Q: What does DD-r2SCANH give for Al2 As1 P1 (Pmn2<sub>1</sub>, no. 31) (under uniaxial strain of +1.2% in the [010] direction)?
A: The theoretical band-gap energy is 2.45 eV.